Computed values

Q: What does r2SCAN give for bulk InAs (F-43m) in which 1.56% of the arsenic sites are occupied by germanium (impurity density 2.8×10²⁰ cm⁻³) (ordered neutral dopants, lattice constants fixed at pristine r2SCAN+rVV10 values) (remark: the same calculation in HSE06 missed its lab check)?
A: The change from spin-orbit coupling in the optical effective mass (undoped host with as many holes in rigid bands) is 21 %.

Task: estimate the r2SCAN result for phosphorus-doped 4H-SiC (P6_3mc) with [P_Si] = 7.6×10²⁰ cm⁻³ (1.56% of that sublattice) (periodic array of neutral dopants, site beside 4 C (quasi-cubic), at the undoped r2SCAN lattice, site symmetry 3m) (remark: the same calculation in HSE06 missed its lab check; another form is close in energy, and other methods may prefer it).
Answer: change from spin-orbit coupling in the optical effective mass (undoped host with as many electrons in rigid bands) 0.0 %

Task: estimate the r2SCAN result for the F-43m phase of InAs with Te-for-As substitution at 6.25% of the As positions (doping level 1.1×10²¹ cm⁻³) (ordered neutral dopants, lattice constants fixed at pristine r2SCAN+rVV10 values) (remark: the same calculation in HSE06 missed its lab check).
Answer: change from spin-orbit coupling in the optical effective mass (undoped host with as many electrons in rigid bands) 0.0 %

Q: What does r2SCAN give for bulk SiGe (F-43m) in which 1.56% of the silicon sites are occupied by aluminum (impurity density 3.7×10²⁰ cm⁻³) (neutral dopants arranged periodically in an ordered alloy, cell fixed to the undoped r2SCAN cell) (remark: the same calculation in HSE06 missed its lab check)?
A: The change from spin-orbit coupling in the optical effective mass (undoped host with as many holes in rigid bands) is 14 %.

Q: What does r2SCAN give for Si3Ge in the P-4m2 structure with 0.694% substitution of Si by Al (2.5×10²⁰ cm⁻³) (ordered alloy, periodic array of neutral dopants, site beside 2 Si and 2 Ge, at the undoped r2SCAN lattice, site symmetry mm2) (remark: the same calculation in HSE06 missed its lab check; another form is close in energy, and other methods may prefer it)?
A: The change from spin-orbit coupling in the optical effective mass (undoped host with as many holes in rigid bands) is 11 %.

Task: estimate the r2SCAN result for Ge:P (Fd-3m, [P] = 2.0×10²⁰ cm⁻³, 0.463% of Ge sites) (periodic array of neutral dopants, at the undoped r2SCAN lattice, conduction band edge taken at L) (remark: the same calculation in HSE06 missed its lab check).
Answer: change from spin-orbit coupling in the optical effective mass (undoped host with as many electrons in rigid bands) 0.0 %

Task: estimate the r2SCAN result for Al-substituted 4H-SiC (P63mc, 6.25% of Si atoms replaced, dopant density 3.0×10²¹ cm⁻³) (periodic array of neutral dopants, site beside 4 C (hexagonal), at the undoped r2SCAN lattice, site symmetry 3m) (remark: the same calculation in HSE06 missed its lab check; another form is close in energy, and other methods may prefer it).
Answer: change from spin-orbit coupling in the optical effective mass (undoped host with as many holes in rigid bands) 0.0 %

Q: What does r2SCAN give for bulk GaAs (F-43m) in which 3.7% of the gallium sites are occupied by cadmium (impurity density 8.1×10²⁰ cm⁻³) (periodic neutral impurities, r2SCAN lattice of the undoped host) (remark: the same calculation in HSE06 missed its lab check)?
A: The change from spin-orbit coupling in the optical effective mass (undoped host with as many holes in rigid bands) is 23 %.